DFT results

vdW-DF3-opt1 run on Hf₂Ge (space group I4/mcm), +3% uniaxial strain along [110] finished: mean density of states in a window of roughly ±0.2 eV centred on E_F = 0.420 states/eV per atom, applied uniaxial stress (σ > 0 for tension) = 5.914 GPa